First-principles data

[GW (G0W0 from r²SCAN)] tetragonal calcium lanthanum sulfide (I-42d): Z factor at the valence band edge = 0.77, renormalisation factor Z at the conduction-band minimum = 0.79
[GW (G0W0 from r²SCAN)] Y6UO12 (R-3): Z factor at the valence band edge = 0.77, renormalisation factor Z at the conduction-band minimum = 0.71